r²SCAN+rVV10 gives hexafluoroacetylacetone (enol) adsorbed on bare monoclinic HfO2(001) (coverage 0.95 per nm², intact) (remark: the surface is metastable, as it has a lower form; at best metastable, as a reacted form is lower in r2SCAN+rVV10; a bond of the surface opens) a largest C-F bond length change upon adsorption of 0.088 Å.